When neutral interstitial ruthenium in hexagonal RuBr$_{3}$ (space group P6$_{3}$/mcm, #193) (+1.2% biaxial (0001) strain, 24-atom supercell, Br-rich conditions) is calculated with PW91 (remark: doubtful: it includes the strain energy of another functional's geometry), the E$_{f}$ is 4.07 eV.

When a neutral C interstitial in Ti5Ge3 (space group P63/mcm) (32-atom cell, Ti-rich) is calculated with SevenNet-0 (machine-learned potential), the E$_{f}$ is -2.15 eV.

When a neutral oxygen-site vacancy (next to 1 Ge) in orthorhombic Li$_{2}$CdGeO$_{4}$ (space group C222$_{1}$, #20) (32-atom cell, μ$_{i}$ = μ$_{i}$(pure element)) is calculated with MACE-MPA-0 (machine-learned potential), the E$_{f}$ is 3.83 eV.

We ran PET-OMat-S (machine-learned potential) on a neutral indium-site vacancy in luzonite-type InGa$_{3}$As$_{4}$ (32-atom cell, μ$_{i}$ = μ$_{i}$(pure element)) and found that its E$_{f}$ is 2.76 eV.

When a neutral interstitial hydrogen atom in epsilon-Ti$_{2}$N (supercell of 24 atoms, under titanium-rich conditions) is calculated with revPBE (remark: doubtful: it includes the strain energy of another functional's geometry), the E$_{f}$ is -0.30 eV.

When a neutral Hg-on-Se antisite in CdHgSSe (space group R3m) (under -3% of biaxial strain in the (0001) plane (on the ordered crystal's own axes), 28-atom cell, from the pure elements) is calculated with TPSS (remark: doubtful: it includes the strain energy of another functional's geometry), the E$_{f}$ is 2.29 eV.

When a neutral Si vacancy (site 1 of 5) in Ge7Si5 (space group Cm) (36-atom cell, Si-rich) is calculated with PBE (remark: doubtful: it includes the strain energy of another functional's geometry), the E$_{f}$ is 2.25 eV.

When a neutral gallium-site vacancy (site 2 of 3) in trigonal InGa$_{3}$N$_{4}$ (space group P3m1, #156) (32-atom cell, μ$_{i}$ = μ$_{i}$(pure element)) is calculated with LDA (remark: doubtful: it includes the strain energy of another functional's geometry), the E$_{f}$ is 7.82 eV.